Computed values

[rev-vdW-DF2] SiI2(CH3)2/Cu(111) adsorption system (remark: this method missed its lab check on binding energies): harmonic free energy of adsorption at 10 Pa and 200 °C = 0.54 eV, harmonic free energy of adsorption at 10 Pa and 300 °C = 0.79 eV, harmonic free energy of adsorption at 10 Pa and 400 °C = 1.05 eV
[r2SCAN+rVV10//rev-vdW-DF2] CHCCCH/Mo(321) adsorption system (remark: the same calculation in rev-vdW-DF2 missed its lab check on binding energies): harmonic free energy of adsorption at 10 Pa and 200 °C = -4.85 eV, harmonic free energy of adsorption at 10 Pa and 300 °C = -4.56 eV, harmonic free energy of adsorption at 10 Pa and 400 °C = -4.28 eV
[r2SCAN+rVV10//rev-vdW-DF2] Al(CH3)2Cl(ads) on Al-terminated CuAl2(001), θ phase (remark: the same calculation in rev-vdW-DF2 missed its lab check on binding energies): harmonic free energy of adsorption at 10 Pa and 200 °C = -0.14 eV, harmonic free energy of adsorption at 10 Pa and 300 °C = 0.12 eV, harmonic free energy of adsorption at 10 Pa and 400 °C = 0.38 eV
[r2SCAN+rVV10//rev-vdW-DF2] adsorbed CH3Br species on the N-terminated (10-11) facet of ε-phase TaN (remark: the same calculation in rev-vdW-DF2 missed its lab check on binding energies): harmonic free energy of adsorption at 10 Pa and 200 °C = -0.28 eV, harmonic free energy of adsorption at 10 Pa and 300 °C = -0.06 eV, harmonic free energy of adsorption at 10 Pa and 400 °C = 0.15 eV
[r2SCAN+rVV10//rev-vdW-DF2] MoOBr3 adsorbed on Si-terminated tetragonal MoSi2(112) (remark: the same calculation in rev-vdW-DF2 missed its lab check on binding energies; some starts fell apart, so it may be short-lived): harmonic free energy of adsorption at 10 Pa and 200 °C = -2.48 eV, harmonic free energy of adsorption at 10 Pa and 300 °C = -2.17 eV, harmonic free energy of adsorption at 10 Pa and 400 °C = -1.86 eV
[r2SCAN+rVV10//rev-vdW-DF2] adsorbed SiF3I on Ni/Si-terminated NiSi(111) (remark: the same calculation in rev-vdW-DF2 missed its lab check on binding energies): harmonic free energy of adsorption at 10 Pa and 200 °C = 0.78 eV, harmonic free energy of adsorption at 10 Pa and 300 °C = 1.02 eV, harmonic free energy of adsorption at 10 Pa and 400 °C = 1.26 eV
[r2SCAN+rVV10//rev-vdW-DF2] TiF3 adsorbed on Al-terminated γ-TiAl(110) (remark: the same calculation in rev-vdW-DF2 missed its lab check on binding energies; the energy of spin polarization is rev-vdW-DF2's; the slab's lower magnetic state isn't used): harmonic free energy of adsorption at 10 Pa and 200 °C = -1.43 eV, harmonic free energy of adsorption at 10 Pa and 300 °C = -1.15 eV, harmonic free energy of adsorption at 10 Pa and 400 °C = -0.87 eV
[r2SCAN+rVV10//rev-vdW-DF2] SiH4 on the Ru/Si-terminated CsCl-type RuSi(110) surface (remark: the same calculation in rev-vdW-DF2 missed its lab check on binding energies; some starts fell apart, so it may be short-lived): harmonic free energy of adsorption at 10 Pa and 200 °C = -0.64 eV, harmonic free energy of adsorption at 10 Pa and 300 °C = -0.41 eV, harmonic free energy of adsorption at 10 Pa and 400 °C = -0.18 eV